gaseous ZrCpH2, name: (cyclopentadienyl)dihydridozirconium / r2SCAN-D4//ωB97X-D3(BJ) (remark: not checked against measurements) / vertical IE 6.64 eV / adiabatic ionization potential 6.28 eV / vertical first electron affinity 0.53 eV / adiabatic electron affinity EA_ad 0.77 eV / first VDE of the corresponding monoanion 0.91 eV
gaseous RhCp(C2Me2), name: (2-butyne)(cyclopentadienyl)rhodium / ωB97M-V//ωB97X-D3(BJ) (remark: not checked against measurements) / vertical IE 7.69 eV / adiabatic ionization potential 6.92 eV / vertical first electron affinity 0.28 eV / adiabatic electron affinity EA_ad 0.70 eV / first VDE of the corresponding monoanion 0.93 eV
gaseous ZrBr4, name: zirconium tetrabromide / PBE0-D3(BJ)//ωB97X-D3(BJ) / vertical IE 10.39 eV
gaseous RuCpMe, name: (cyclopentadienyl)(methyl)ruthenium / CCSD(T)//ωB97X-D3(BJ) (remark: not checked against measurements) / vertical IE 7.30 eV / adiabatic ionization potential 7.01 eV / vertical first electron affinity 0.27 eV
gaseous BH2(OH), name: hydroxyborane / CCSD(T)//ωB97X-D3(BJ) (remark: not checked against measurements) / vertical IE 12.14 eV / adiabatic ionization potential 11.13 eV
gaseous GeMe2F, name: fluorodimethylgermanium / B2GP-PLYP-D3(BJ)//ωB97X-D3(BJ) (remark: not checked against measurements) / vertical IE 8.14 eV / adiabatic ionization potential 7.00 eV / vertical first electron affinity 0.99 eV / adiabatic electron affinity EA_ad 1.70 eV / first VDE of the corresponding monoanion 2.22 eV
gaseous SiCl2(SMe2), name: dichloro(dimethyl sulfide)silicon / r2SCAN-D4//ωB97X-D3(BJ) (remark: not checked against measurements) / vertical IE 8.04 eV / adiabatic ionization potential 7.34 eV / adiabatic electron affinity (anion is a weakly bound complex of fragments) 0.83 eV / anion VDE (anion is a weakly bound complex of fragments) 1.85 eV
gaseous GeH4, name: germane / PBE0-D3(BJ)//ωB97X-D3(BJ) / vertical IE 12.10 eV
gaseous AlMe2(OEt), name: ethoxodimethylaluminium / PBE0-D3(BJ)//ωB97X-D3(BJ) (remark: not checked against measurements) / vertical IE 9.33 eV / adiabatic ionization potential 8.81 eV
gaseous Ir(acac)(CO), name: (acetylacetonato)(carbonyl)iridium / r2SCAN-D4//ωB97X-D3(BJ) (remark: not checked against measurements) / vertical IE 7.55 eV / adiabatic ionization potential 7.49 eV / vertical first electron affinity 1.31 eV / adiabatic electron affinity EA_ad 1.68 eV
gaseous InI3, name: indium triiodide / B2GP-PLYP-D3(BJ)//ωB97X-D3(BJ) (remark: not checked against measurements) / vertical IE 9.57 eV / adiabatic ionization potential 9.14 eV / adiabatic electron affinity EA_ad 2.39 eV
gaseous ZrCl(NH2), name: amidochlorozirconium / PBE0-D3(BJ)//ωB97X-D3(BJ) (remark: not checked against measurements; a ground state's spin is unsure) / vertical IE 6.81 eV / adiabatic ionization potential 6.54 eV / vertical first electron affinity 0.71 eV / adiabatic electron affinity EA_ad 0.81 eV
gaseous Al(NMe2)2, name: bis(dimethylamido)aluminium / PBE0-D3(BJ)//ωB97X-D3(BJ) (remark: not checked against measurements) / vertical IE 7.20 eV / adiabatic ionization potential 6.36 eV / vertical first electron affinity 0.68 eV / adiabatic electron affinity EA_ad 1.10 eV / first VDE of the corresponding monoanion 1.40 eV
gaseous SiF3(OEt), name: ethoxytrifluorosilane / r2SCAN-D4//ωB97X-D3(BJ) (remark: not checked against measurements) / vertical IE 11.26 eV / adiabatic ionization potential 10.44 eV
gaseous CdCl, name: cadmium monochloride / CCSD(T)//ωB97X-D3(BJ) (remark: not checked against measurements) / vertical IE 8.74 eV / adiabatic ionization potential 8.66 eV / vertical first electron affinity 2.14 eV / adiabatic electron affinity EA_ad 2.39 eV / first VDE of the corresponding monoanion 2.78 eV
gaseous AlH(NCO), name: hydrido(isocyanato)aluminium / ωB97M-V//ωB97X-D3(BJ) (remark: not checked against measurements) / vertical IE 8.05 eV / adiabatic ionization potential 7.15 eV / vertical first electron affinity 1.23 eV / adiabatic electron affinity EA_ad 1.69 eV / first VDE of the corresponding monoanion 2.02 eV